| Compound | Space group | System | Functional | Remark | Result | observed |
|---|---|---|---|---|---|---|
| tetragonal ZrO2 | - | biaxially strained by -3% in the (100) plane | HSE06@PBE | - | calculated VBM–CBM gap 5.88 eV | unstrained ZrO2 (tetragonal, P42/nmc): band gap = 5.8 eV |
| trigonal mercury zinc sulfide (HgZnS2) | #156 | - | PBE+U | - | orientationally averaged effective hole mass (harmonic average) 0.166 mₑ | - |
| orthorhombic cesium lithium vanadium oxide (Cs2LiVO4) | #36 | biaxially strained by +1% in the (001) plane | PBE+U | doubtful | electron effective mass 3.94 mₑ | - |
| GaSc3O6 | R3 | - | PBEsol | - | calculated VBM–CBM gap 4.33 eV | - |